DFT results

[r2SCAN-D4/SMD//B3LYP-D4 with no outer waters] ligand substitution reaction [V(H₂O)₆]³⁺ + NH₃ → [V(NH₃)(H₂O)₅]³⁺ + H₂O in water (remark: the same calculation in ωB97M-V/SMD missed its lab check; the method's mean absolute error on like measurements is 8.8 log units): log₁₀ K_bind (25 °C) = 6.2
[PBE0-D3(BJ)/SMD//B3LYP-D4 with 12 explicit outer waters] the aqueous equilibrium [Co(H2PO4)(H2O)5]⁺ + H2PO4⁻ ⇌ [Co(H2PO4)2(H2O)4] + H2O, ligand, in any protonation state: phosphate (remark: the same calculation in ωB97M-V/SMD missed its lab check; the method's mean absolute error on like measurements is 2.2 log units): log₁₀ K_bind (25 °C) = 1.6
[ωB97M-V/SMD//B3LYP-D4 with 12 explicit outer waters] aqueous-phase ligand exchange [Ni(H₂O)₆]²⁺ + CHO₂⁻ → [Ni(CHO₂)(H₂O)₅]⁺ + H₂O, ligand, in any protonation state: formate (remark: this method missed its lab check; the method's mean absolute error on like measurements is 1.8 log units): log₁₀ K_bind (25 °C) = 4.7, standard free energy of reaction (ΔG°_r, 25 °C) = -26.7 kJ/mol
[ωB97M-V/C-PCM//B3LYP-D4 with no outer waters] aqueous-phase ligand exchange [Ni(H₂O)₆]²⁺ + H₂PO₂⁻ → [Ni(H₂PO₂)(H₂O)₅]⁺ + H₂O, ligand, in any protonation state: hypophosphite (remark: the same calculation in ωB97M-V/SMD missed its lab check): log₁₀ K_bind (25 °C) = 11.1